Computed values

compound; space group; case; functional; remark; result
monoclinic Y₂PdGa₂ intermetallic; C2/m; substitutional Zn impurity at the Ga site (4-fold site), 8.33% Zn; vdW-DF-cx; -; density of states within about 0.4 eV of the Fermi level 0.756 states/eV per atom
Zr4AuAs; P4/mcc; -; HSE06 hybrid DFT; -; density of states within about 0.4 eV of the Fermi level 0.607 states/eV per atom
cubic Pd₃TlH (palladium thallium hydride); Pm3̄m; substitutional Pb impurity at the Tl site, 1 in 7; r2SCAN meta-GGA; doubtful: the average over energy may be far from the value at the Fermi level itself, and can even change the other way; density of states within about 0.4 eV of the Fermi level 0.131 states/eV per atom
Ba3FeSn2O9; P-3m1; neutral O interstitial, 30-atom cell; vdW-DF-cx; -; "density of states within about 0.4 eV of the Fermi level 0.099 states/eV per atom; spin polarisation near the Fermi level 2.55 %; net spin moment of the cell 7.998 μB; largest spin moment on one atom 3.156 μB"
tetragonal Ba₂Ag₄Sn₃Ge (barium silver tin germanide); P4̄m2; neutral Ag antisite on the Sn site (4-fold site), 30-atom cell; rev-vdW-DF2; -; density of states within about 0.4 eV of the Fermi level 0.472 states/eV per atom
cubic ordered NpAs₀.₇₅P₀.₂₅; Im3̄m; -; OFR2; -; "density of states within about 0.4 eV of the Fermi level 1.760 states/eV per atom; spin polarisation near the Fermi level 88.31 %; largest spin moment on one atom 3.807 μB"
hexagonal Sc₆MnAs₂ (scandium manganese arsenide); P6̄2m; neutral O in an interstitial position, 27-atom cell; DFT (PBEsol); -; density of states within about 0.4 eV of the Fermi level 0.797 states/eV per atom
rhombohedral Zr₃O (zirconium oxide); R3̄c; substitutional B impurity at the O site, 1 in 8; DFT (PBEsol); -; density of states within about 0.4 eV of the Fermi level 0.696 states/eV per atom
tetragonal Ti₂Ta₃NbMn₆ intermetallic; I4mm; -; GAM; -; "density of states within about 0.4 eV of the Fermi level 0.658 states/eV per atom; spin polarisation near the Fermi level -35.47 %"
monoclinic TaP (tantalum phosphide); P2₁/m; -; DFT-LDA; -; density of states within about 0.4 eV of the Fermi level 0.452 states/eV per atom
monoclinic Zr₇C₃N₄; Cm; -; SCAN+rVV10; -; density of states within about 0.4 eV of the Fermi level 0.227 states/eV per atom
Ga3AlN3As; Cm; neutral N-on-As antisite, 32-atom cell; r2SCAN+D3(BJ)-ATM; -; density of states within about 0.4 eV of the Fermi level 0.036 states/eV per atom